Task: estimate the DFT-PBEsol result for the (100) surface of ZrTiO4 in I-4m2 (3.9 Å film).
Answer: ionization potential 7.23 eV

Q: What does PBE0@PBE give for a (110)-oriented LaSO surface in Cmce (8.1 Å thick film)?
A: The ionization potential is 4.75 eV.

Q: What does PBE+D3 give for a (100)-oriented rutile GeO₂ surface (6.6 Å thick film)?
A: The ionization potential is 8.42 eV.

Q: What does WC give for a (110) film of BaTe (thickness: approx. 10 Å)?
A: The ionization potential is 3.72 eV.

Task: estimate the DFT-PBE result for a (110)-oriented ordered Mg₀.₈Zn₀.₂O surface in I4/m (9.4 Å thick film).
Answer: ionization potential 4.75 eV

Task: estimate the HSE06@PBE result for a sheet of W2S3Se (remark: doubtful).
Answer: ionization potential 5.56 eV

Task: estimate the DFT-PBE result for a (11-20)-oriented InGaNAs surface in P3m1 (3.8 Å thick film).
Answer: ionization potential 5.21 eV

Q: What does DFT-PBEsol give for the (010) surface of InGa2Sb3 in Cm (13.5 Å film)?
A: The ionization potential is 4.42 eV.

Q: What does PBE0@PBE give for a (010)-oriented ordered Hf₀.₅Zr₀.₅O₂ surface in P2₁/m (5.4 Å thick film)?
A: The ionization potential is 6.72 eV.

Task: estimate the DFT-HSE06 result for a sheet of InSb₃Se₂Te₄ in Pm (1L nanosheet) (remark: doubtful).
Answer: ionization potential 5.04 eV

Task: estimate the r2SCAN+D3(BJ) result for a sheet of AlCl₃ in C2/m (4-layer stack).
Answer: ionization potential 8.14 eV

Task: estimate the rev-vdW-DF2 result for a sheet of BAs in P3m1 (3-layer stack).
Answer: ionization potential 5.13 eV